First-principles data

La8P3NS3 [No. 166], substitutional Se impurity at the P site (SeP), 1 of 6 replaced; DFT-PBEsol; electronic DOS in a window of about ±0.4 eV centered on the Fermi energy: 0.611 states/eV per atom
Mg5Si3 [I4/mcm]; N12; electronic DOS in a window of about ±0.4 eV centered on the Fermi energy: 0.321 states/eV per atom
CdAlSbSe [No. 160], (11-20) surface plane, d_slab = 15.2 Å; DFT-PBEsol; VBM depth below vacuum: 5.1 eV
InGaAsSb [P3m1], (11-20) surface, 4.3 Å film; optB88-vdW (remark: doubtful: it includes the strain energy of another functional's geometry); E_surf: 0.5 J/m^2
Fe3C-type Pt3Si, (001) surface plane, d_slab = 11.0 Å; DFT-HSE06 (remark: doubtful: it includes the strain energy of another functional's geometry); E_surf: 1.8 J/m^2
Ce2O2S [No. 164], (11-20) surface plane, d_slab = 5.9 Å; DFT-HSE06 (remark: doubtful); calculated bandgap energy: 1.2 eV
Ca2Cu3ZnGe4 [No. 115], neutral Cu vacancy (VCu) (5-fold site), supercell size: 30 atoms, reference: pure elements; DFT-HSE06 (remark: doubtful: it includes the strain energy of another functional's geometry); defect formation enthalpy ΔH_f: 0.8 eV
Rb2LiCoCl6 [No. 164], neutral Cl vacancy (VCl), 30 atoms/cell; r2SCAN+rVV10; calculated HOMO-LUMO energy gap ΔE_HL: 0.018 eV